DFT results

ReSeTe [P3m1], lattice parameters set to CrSeTe values / v2-sregTM / calculated band gap 0.00 eV
InGaAs2O8 [P-1], on the lattice of InGaSb2O8 / HSE06 / calculated band gap 1.45 eV
MgCdGe2Bi3As [P1] / LDA / calculated band gap 0.00 eV
intermetallic ZnSn [C2/m] / HSE06 / calculated band gap 0.00 eV
intermetallic YCu2Al3 [P6/mmm], under +4.5% shear between [0001] and [11-20] / WC / calculated band gap 0.00 eV
intermetallic SrCa3Pt4Ga2 [C2] / HISS / calculated band gap 0.00 eV
lanthanum yttrium lutetium oxide (La2YLuO6) [P-6m2] / PBE0 / calculated band gap 3.92 eV
Mg2Zn3S2Se3 [R3m] / HSE06 / calculated band gap 2.74 eV
Zr2TiPt3GeSi2 [Imm2], +2.25% shear strain between [010] and [001] / GLLB-SC / calculated band gap 1.52 eV
KCaI3 [R-3] / PBEsol / calculated band gap 4.17 eV
magnesium cadmium zinc selenide (MgCd2Zn3Se6) [P3m1] / r2SCAN+D3(BJ)-ATM / calculated band gap 1.37 eV
rubidium gold silicide (RbAu3Si) [R3m], +1.5% (11-20) biaxial strain, out-of-plane dimension fixed / HSE06 / calculated band gap 0.32 eV
AlBN2 [R3m] / PBEsol / calculated band gap 2.77 eV
Ba4AsCl5 [Immm] / optB86b-vdW / calculated band gap 1.55 eV
ZnSiSe3 [R-3] / HSE06+D3(BJ) / calculated band gap 1.52 eV
Ti6Si2C [P-62m] / HSE12s / calculated band gap 0.00 eV
ordered Sn0.25Si0.75 [Pmmn], -4.5% [010] uniaxial strain, lateral dimensions fixed / LDA (remark: doubtful: the gap is so narrow that the bands may be crossed or inverted) / calculated band gap 0.07 eV
intermetallic TaRhPtCu [F-43m] / PBEsol+DMFT / calculated band gap 0.00 eV
In2Ga2S3Se [Cm] / EV93 / calculated band gap 1.53 eV
γ-TeO2 [P2_12_12_1] / PBEsol+D3 / calculated band gap 2.91 eV [experiment: TeO2 (α, P41212): optical gap 3.75 eV]
Zn4SSe2Te [Amm2] / HSE06 / calculated band gap 1.67 eV
tin sulfide (SnS2) [Fd-3m] / B1WC / calculated band gap 2.06 eV [experiment: SnS2 (hexagonal, P-3m1): band gap 2.3 eV]
PtNiGeSi [Pmc2_1] / HISS / calculated band gap 0.00 eV
intermetallic Sc3Co6CdIn2 [C2/m] / r2SCAN+rVV10 / calculated band gap 0.00 eV
barium lanthanum tantalum oxide (Ba2LaTaO6) [R-3], ε_[1-100] = +1.6%, uniaxial / PBEsol (remark: doubtful: the cells may differ in a second way, such as a distortion that only some of them made, so their differences needn't come from the stated change) / calculated band gap 3.57 eV
intermetallic La7Al [Fm-3m] / HSE06 / calculated band gap 0.00 eV
calcium lead oxide (Ca2Pb3O8) [C2/m], P = 15 GPa / r2SCAN+rVV10 / calculated band gap 1.87 eV
ordered Ba0.5Sr0.5Te [R-3m] / RS-DDH / calculated band gap 2.68 eV
ZrGeO4 [Cmmm] / HSE06 / calculated band gap 3.08 eV
Ag2Ga2S3Te [C2], (010)-plane biaxial strain: -0.75% / HSE06 / calculated band gap 1.91 eV
BaMg2PAs [P3m1] / HSE06 / calculated band gap 1.71 eV
intermetallic TiAl3 [P-1] / HSE06 / calculated band gap 0.00 eV [experiment: TiAl3 (phase not stated): band gap 0 eV (metallic, no gap)]